Computed values

| compound | symmetry | case | functional | calculated bandgap [eV] |
|---|---|---|---|---|
| TaSnTiS6 | P3m1 | +1% uniaxial strain along [11-20] | optB88-vdW | 0.00 |
| MnIrPt6 | I4/mmm | +2.4% biaxial strain in the (001) plane, other dimensions held | HISS | 0.00 |